Computed values

r²SCANh run on HfNb4O8 in Cmce, No. 64 finished: magnetic moment = 0.00 μB/atom